| formula | case | functional | remark | E_rem, lowest value among the sites found, any ligands sourced from the surface [eV] |
|---|---|---|---|---|
| GaN(0001) (0.75 ML NH2 and 0.25 ML NH3 filling the Ga top sites) + 1.9 HF adsorbed per nm² | removal of one surface atom as NH3(g), lateral cell area of 1.05 nm² | rev-vdW-DF2//r2SCAN+rVV10 | not checked against measurements; an upper bound; the polar slab has an unscreened field | 0.29 |
| (001)-oriented anatase-phase TiO2 with HBr adsorbed on its previously bare surface at an areal density of 7.0 nm⁻² | removal of one surface atom as TiBr4(g), lateral cell area of 1.28 nm² | RPBE//r2SCAN+rVV10 | not checked against measurements; a rebuilt layer, which a real surface needn't reach; an upper bound; the starting surface has a lower form | 0.09 |
| hexagonal La2O3(0001) surface, bare to begin with, after 3.3 O per nm² were each replaced by 2 Br | removal of one surface atom as LaBr3(g), lateral cell area of 1.20 nm² | RPBE//r2SCAN+rVV10 | not checked against measurements; a rebuilt layer, which a real surface needn't reach; an upper bound | 3.26 |
| initially clean α-Al2O3(0001) surface after adsorption of 7.3 HBr molecules per nm² | removal of one surface atom as H2O(g), lateral cell area of 1.37 nm² | RPBE//r2SCAN+rVV10 | not checked against measurements; a rebuilt layer, which a real surface needn't reach; an upper bound | 1.50 |
| α-quartz SiO2(10-10) with 7.6 vicinal silanols per nm², after replacing 7.6 OH per nm² by Cl | removal of one surface atom as SiCl4(g), 1.31 nm² cell | RPBE//r2SCAN+rVV10 | not checked against measurements; an upper bound | 1.46 |
| I adsorbed on clean Si(111)-2×2 (adatom and rest-atom structure), 10.4 atoms/nm² | removal of one surface atom as SiI3(g), lateral cell area of 1.53 nm² | rev-vdW-DF2//r2SCAN+rVV10 | not checked against measurements; a rebuilt layer, which a real surface needn't reach; an upper bound | 0.86 |
| Cu2O(111), initially unterminated, after 7.3 O/nm² were exchanged for 2 Cl each | removal of one surface atom as CuCl(g), lateral cell area of 1.24 nm² | rev-vdW-DF2//r2SCAN+rVV10 | not checked against measurements; a rebuilt layer, which a real surface needn't reach; an upper bound | 2.13 |
| H-terminated Si0.5Ge0.5(100)-(2×1) (one H per dimer atom) after adsorption of 6.5 O atoms/nm² | removal of one surface atom as SiO(g), lateral cell area of 1.23 nm² | rev-vdW-DF2//r2SCAN+rVV10 | not checked against measurements; a rebuilt layer, which a real surface needn't reach; an upper bound; one random arrangement of the alloy | 4.49 |
| In0.5Ga0.5As(110) + 4.1 Cl/nm² (adsorbed on the bare surface) | removal of one surface atom as InCl3(g), lateral cell area of 1.46 nm² | rev-vdW-DF2//r2SCAN+rVV10 | not checked against measurements; a rebuilt layer, which a real surface needn't reach; an upper bound; the alloy is an ordered stand-in | 2.55 |
| hydroxylated, reconstructed SrO-terminated (001) surface of tetragonal SrTiO3, with OH bridging two Sr and lattice OH, after replacing 5.0 OH per nm² by Br | removal of one surface atom as SrBr2(g), lateral cell area of 1.21 nm² | HSE06//r2SCAN+rVV10 | not checked against measurements; a rebuilt layer, which a real surface needn't reach; an upper bound | 2.97 |
| initially bare ZrN(100), after adsorbing 1.2 O per nm² | removal of one surface atom as NO(g), 0.84 nm² cell | RPBE//r2SCAN+rVV10 | not checked against measurements; a rebuilt layer, which a real surface needn't reach; an upper bound | 6.99 |